Task: estimate the Hartree-Fock result for the W_{Bi} defect (3-fold site) in laitakarite (Bi₄Se₃) (1-in-16 replacement).
Answer: net spin moment of the cell 3 μB and largest spin moment on one atom 2.815 μB

Q: What does DFT-PBEsol give for the V_{Cd}⁰ defect in CaCdF₆Rb₂ (Fm3̄m) (calculated in a cell of 40 atoms)?
A: The net spin moment of the cell is 2 μB and the largest spin moment on one atom is 0.124 μB.

Q: What does r2SCAN+rVV10 give for the Sc_{Y} defect (15-fold site) in Co₁₂P₇Y₂ (P6̄) (1-in-4 replacement) (remark: doubtful: the cells may differ in a second way, such as a distortion that only some of them made, so their differences needn't come from the stated change)?
A: The net spin moment of the cell is 14.26 μB.

Q: What does TM give for the Au_{Ti} defect in ilmenite-type MgO₃Ti (1-in-14 replacement)?
A: The net spin moment of the cell is 1.003 μB and the largest spin moment on one atom is 0.388 μB.

Task: estimate the DFT-PBEsol result for the Al_{Si} defect in Cs₂F₆Si (Fm3̄m) (1-in-4 replacement).
Answer: net spin moment of the cell 0.995 μB and largest spin moment on one atom 0.135 μB

Task: estimate the PBEsol+SOC result for Ag substituting for Mo in scheelite-type SrMoO4 (I41/a) (1 in 4).
Answer: net spin moment of the cell 2.993 μB, largest spin moment on one atom 0.575 μB and largest orbital moment on one atom, in size 0.009 μB

Q: What does TASK give for the In_{Ge} defect in GeLa₂MgO₆ (R3̄) (1-in-4 replacement)?
A: The net spin moment of the cell is 1 μB and the largest spin moment on one atom is 0.068 μB.

Task: estimate the PBEsol+SOC result for the Re_{Si} defect (site 2 of 2) in Se₂Si (P2₁/c) (1-in-8 replacement).
Answer: net spin moment of the cell 0.955 μB, largest spin moment on one atom 0.543 μB and largest orbital moment on one atom, in size 0.056 μB

Task: estimate the DFT-PBEsol result for the Hg_{In} defect (site 2 of 3) in AsIn₂P (I2₁2₁2₁) (1-in-16 replacement) (remark: doubtful).
Answer: net spin moment of the cell 0.169 μB and largest spin moment on one atom 0.031 μB

Q: What does TPSS give for O substituting for H in Cs2LiMnH6 (P-3m1) (16.7% O)?
A: The net spin moment of the cell is 3 μB and the largest spin moment on one atom is 2.105 μB.

Task: estimate the DFT (r2SCAN) result for the H_{O} defect (site 1 of 4) in LaO₄V (P2₁/c) (1-in-16 replacement).
Answer: net spin moment of the cell 1 μB and largest spin moment on one atom 0.687 μB

Q: What does BEEF-vdW give for the V_{Zr}⁰ defect in S₆TiZr₂ (P3̄m1) (calculated in a cell of 36 atoms) (remark: doubtful: the moment doesn't fit the electron count, so bands are partly filled on this k-mesh)?
A: The net spin moment of the cell is 0.669 μB and the largest spin moment on one atom is 0.098 μB.

Task: estimate the r2SCAN+rVV10 result for the Co_{Ni} defect in rhombohedral La₂MnNiO₆ (1-in-4 replacement).
Answer: net spin moment of the cell 21 μB and largest spin moment on one atom 2.763 μB

Task: estimate the DFT-PBEsol result for the Gd_{Th} defect in CaRb₂Se₄Th (P2/m) (1-in-4 replacement) (remark: doubtful).
Answer: net spin moment of the cell 6.618 μB and largest spin moment on one atom 6.895 μB

Task: estimate the DFT-PBEsol result for the Pb_{Al} defect in AlB₄N₅ (I4̄) (1-in-4 replacement).
Answer: net spin moment of the cell 0.999 μB and largest spin moment on one atom 0.190 μB

Task: estimate the r2SCAN+rVV10 result for the Ni_{V} defect in scheelite O₄ScV (1-in-4 replacement).
Answer: net spin moment of the cell 3 μB